Calculated properties

HSE06 gives a Fe-on-Y substitution (FeY) in bixbyite yttrium(III) oxide (charge +2, spin 3/2, on the Y site with 6 O at a mean 2.28 Å, about S6 symmetry, nucleus: O with 1 Fe at 1.94 Å and 3 Y at 2.39 to 2.42 Å, 1.94 Å from the atom with the most spin, mean of 6 alike) an isotropic ¹⁷O hyperfine constant A_iso of -4.66 MHz, an anisotropic ¹⁷O hyperfine coupling constant b (A∥ = a + 2b) of 7.04 MHz, a quadrupolar coupling constant χ of oxygen-17 of -7.41 MHz, a η_Q of 0.12, a net spin within the atom's Voronoi cell of -0.050 electrons and a site-projected net spin of s character (PAW sphere) of 0.001 electrons.

DD-PBE0 on HSE06 geometries gives F on O's site next to P on Si's site in ZrSiO4 (I41/amd) (charge +1, spin 1/2, about Cs symmetry, nucleus: O with 1 Si at 1.64 Å and 2 Zr at 2.15 to 2.29 Å, 2.79 Å from the atom with the most spin, mean of 2 alike) (remark: this charge is never the stable one) an isotropic ¹⁷O hyperfine constant A_iso of -21.8 MHz, an anisotropic ¹⁷O hyperfine coupling constant b (A∥ = a + 2b) of -7.99 MHz, a quadrupolar coupling constant χ of oxygen-17 of -2.68 MHz and a net spin within the atom's Voronoi cell of 0.052 electrons.

DD-PBE0 on HSE06 geometries gives a Mn-on-Ti substitution (MnTi) in anatase titania (charge +1, spin 2, about Cs symmetry, nucleus: O with 1 Mn at 1.84 Å and 2 Ti at 1.95 to 1.99 Å, 1.84 Å from the atom with the most spin) (remark: a lower, rearranged state exists; a state with opposed spins is lower; the ground state is unsure) an isotropic ¹⁷O hyperfine constant A_iso of 1.41 MHz, an anisotropic ¹⁷O hyperfine coupling constant b (A∥ = a + 2b) of 2.69 MHz, a quadrupolar coupling constant χ of oxygen-17 of -4.07 MHz and a net spin within the atom's Voronoi cell of 0.029 electrons.

PBEsol on HSE06 geometries predicts that a Sc-on-Zr substitution complexed with H in an interstitial position (Sc_Zr–Hᵢ) in monoclinic zirconium oxide (charge +1, spin 1/2, about C1 symmetry, nucleus: O with 3 Zr at 2.06 to 2.17 Å, 2.8 Å from the atom with the most spin) (remark: a lower, rearranged state exists) has an isotropic ¹⁷O hyperfine constant A_iso of -3.22 MHz, an anisotropic ¹⁷O hyperfine coupling constant b (A∥ = a + 2b) of -7.86 MHz, a quadrupolar coupling constant χ of oxygen-17 of 0.77 MHz and a net spin within the atom's Voronoi cell of 0.050 electrons.

HSE06 gives a Hf-on-Al substitution complexed with H in an interstitial position (Hf_Al–Hᵢ) in θ-aluminium oxide (charge +1, spin 1/2, on the Al site with 6 O at a mean 1.93 Å, about Cs symmetry, nucleus: O with 3 Al at 1.77 to 1.88 Å, 2.88 Å from the atom with the most spin) (remark: this charge is never the stable one) an isotropic ¹⁷O hyperfine constant A_iso of -53.7 MHz, an anisotropic ¹⁷O hyperfine coupling constant b (A∥ = a + 2b) of -6.02 MHz, a quadrupolar coupling constant χ of oxygen-17 of 3.39 MHz, a η_Q of 0.17, a net spin within the atom's Voronoi cell of 0.048 electrons and a site-projected net spin of s character (PAW sphere) of 0.006 electrons.

DD-PBE0 on HSE06 geometries gives a Ba-on-Hf substitution complexed with a S-on-O substitution (BaHf–SO) in monoclinic hafnium dioxide (charge +1, spin 1/2, on the O site with 3 Hf at a mean 2.08 Å, about C1 symmetry, nucleus: O with 1 S at 2.02 Å and 3 Hf at 2.14 to 2.22 Å, 2.02 Å from the atom with the most spin) (remark: this charge is never the stable one) an isotropic ¹⁷O hyperfine constant A_iso of -39.0 MHz, an anisotropic ¹⁷O hyperfine coupling constant b (A∥ = a + 2b) of -29.9 MHz, a quadrupolar coupling constant χ of oxygen-17 of -3.92 MHz and a net spin within the atom's Voronoi cell of 0.178 electrons.

PBEsol on HSE06 geometries predicts that an As-on-Si substitution complexed with a Ga-on-Si substitution (AsSi–GaSi) in alpha-quartz silicon dioxide (P3₂21) (charge -1, spin 1/2, about C1 symmetry, nucleus: O with 1 Si at 1.62 Å and 1 As at 1.75 Å, 1.75 Å from the atom with the most spin) (remark: this charge is never the stable one) has an isotropic ¹⁷O hyperfine constant A_iso of -43.3 MHz, an anisotropic ¹⁷O hyperfine coupling constant b (A∥ = a + 2b) of -7.38 MHz, a quadrupolar coupling constant χ of oxygen-17 of -7.27 MHz and a net spin within the atom's Voronoi cell of 0.044 electrons.

DD-PBE0 on HSE06 geometries gives a C-on-O substitution complexed with a Sn-on-Ga substitution (CO–SnGa) in β-gallia (charge 0, spin 1/2, on the Ga site with 6 O at a mean 2.00 Å and the O site with 3 Ga at a mean 1.87 Å, about Cs symmetry, nucleus: O with 3 Ga at 1.86 to 1.95 Å, 2.99 Å from the atom with the most spin, mean of 2 alike) (remark: this charge is never the stable one) an isotropic ¹⁷O hyperfine constant A_iso of -6.24 MHz, an anisotropic ¹⁷O hyperfine coupling constant b (A∥ = a + 2b) of -2.39 MHz, a quadrupolar coupling constant χ of oxygen-17 of 4.97 MHz and a net spin within the atom's Voronoi cell of 0.013 electrons.

PBEsol on HSE06 geometries gives a Sc-on-Hf substitution complexed with a W-on-Hf substitution (ScHf–WHf) in ordered Hf₀.₅Zr₀.₅O₂ (Pc) (polar orthorhombic phase, Hf and Zr in alternate (001) planes, charge 0, spin 1/2, about C1 symmetry, nucleus: O with 1 W at 2.06 Å, 2 Zr at 2.17 to 2.30 Å and 1 Hf at 2.28 Å, 2.06 Å from the atom with the most spin) an isotropic ¹⁷O hyperfine constant A_iso of 1.31 MHz, an anisotropic ¹⁷O hyperfine coupling constant b (A∥ = a + 2b) of -4.59 MHz, a quadrupolar coupling constant χ of oxygen-17 of -1.89 MHz and a net spin within the atom's Voronoi cell of 0.042 electrons.

r2SCAN on HSE06 geometries predicts that a Li-on-Mg substitution complexed with an O monovacancy (LiMg–VO) in B1 magnesia (charge 0, spin 1/2, about C4v symmetry, nucleus: O with 6 Mg at 2.09 to 2.11 Å, 4.66 Å from the atom with the most spin, mean of 4 alike) (remark: in a test radical the isotropic part was over 25% off the all-electron value) has an isotropic ¹⁷O hyperfine constant A_iso of -1.44 MHz and an anisotropic ¹⁷O hyperfine coupling constant b (A∥ = a + 2b) of -0.17 MHz.

PBEsol on HSE06 geometries predicts that a Cd-on-Sn substitution (CdSn) in rutile stannic oxide (charge -1, spin 1/2, about C2h symmetry, nucleus: O with 2 Sn at 2.04 Å and 1 Cd at 2.15 Å, with the most spin, mean of 2 alike) has an isotropic ¹⁷O hyperfine constant A_iso of -30.6 MHz, an anisotropic ¹⁷O hyperfine coupling constant b (A∥ = a + 2b) of -34.8 MHz, a quadrupolar coupling constant χ of oxygen-17 of 7.95 MHz and a net spin within the atom's Voronoi cell of 0.225 electrons.

DD-PBE0 on HSE06 geometries predicts that a C-on-N substitution complexed with an O-on-N substitution (CN–ON) in w-aluminium nitride (charge +1, spin 1/2, about C1 symmetry, nucleus: O with 4 Al at 1.93 to 1.96 Å, part of the defect, 3.13 Å from the atom with the most spin) has an isotropic ¹⁷O hyperfine constant A_iso of 1.75 MHz, an anisotropic ¹⁷O hyperfine coupling constant b (A∥ = a + 2b) of -0.10 MHz and a net spin within the atom's Voronoi cell of -0.002 electrons.

PBEsol on HSE06 geometries gives H in an interstitial position complexed with H in an interstitial position (Hᵢ–Hᵢ) in alpha-quartz germanium oxide (P3₁21) (charge +1, spin 1/2, about C1 symmetry, nucleus: O with 1 H at 0.98 Å and 2 Ge at 1.85 to 1.99 Å, 1.99 Å from the atom with the most spin) (remark: this charge is never the stable one) an isotropic ¹⁷O hyperfine constant A_iso of -49.7 MHz, an anisotropic ¹⁷O hyperfine coupling constant b (A∥ = a + 2b) of -4.07 MHz, a quadrupolar coupling constant χ of oxygen-17 of 8.22 MHz and a net spin within the atom's Voronoi cell of 0.028 electrons.

DD-PBE0 on HSE06 geometries predicts that a N-on-O substitution complexed with a Ti-on-Hf substitution (NO–TiHf) in tetragonal hafnium orthosilicate (HfSiO₄) (I4₁/amd) (charge 0, spin 1/2, about Cs symmetry, nucleus: O with 1 Si at 1.64 Å, 1 Ti at 2.02 Å and 1 Hf at 2.30 Å, 2.91 Å from the atom with the most spin, mean of 2 alike) has an isotropic ¹⁷O hyperfine constant A_iso of -3.79 MHz, an anisotropic ¹⁷O hyperfine coupling constant b (A∥ = a + 2b) of -2.52 MHz, a quadrupolar coupling constant χ of oxygen-17 of -3.44 MHz and a net spin within the atom's Voronoi cell of 0.014 electrons.

HSE06 predicts that a Bi-on-In substitution (BiIn) in bixbyite indium sesquioxide (Ia3̄) (charge +1, spin 1/2, on the In site with 6 O at a mean 2.19 Å, about C2 symmetry, nucleus: O with 1 Bi at 2.17 Å and 3 In at 2.21 to 2.26 Å, 2.17 Å from the atom with the most spin, mean of 2 alike) has an isotropic ¹⁷O hyperfine constant A_iso of -64.2 MHz, an anisotropic ¹⁷O hyperfine coupling constant b (A∥ = a + 2b) of -23.1 MHz, a quadrupolar coupling constant χ of oxygen-17 of -2.91 MHz, a η_Q of 0.63, a net spin within the atom's Voronoi cell of 0.135 electrons and a site-projected net spin of s character (PAW sphere) of 0.008 electrons.

PBEsol on HSE06 geometries predicts that Mn on La's site in hexagonal La2O3 (P-3m1) (charge +1, spin 3/2, about Cs symmetry, nucleus: O with 1 Mn at 1.83 Å and 3 La at 2.54 to 2.61 Å, 1.83 Å from the atom with the most spin) (remark: this charge is never the stable one) has an isotropic ¹⁷O hyperfine constant A_iso of -8.58 MHz, an anisotropic ¹⁷O hyperfine coupling constant b (A∥ = a + 2b) of 3.69 MHz, a quadrupolar coupling constant χ of oxygen-17 of 1.43 MHz and a net spin within the atom's Voronoi cell of 0.095 electrons.